Calculated properties

Ce2CrN3 (cerium chromium nitride) [Immm] by DFT (r2SCAN) -> formation energy -1.48 eV/atom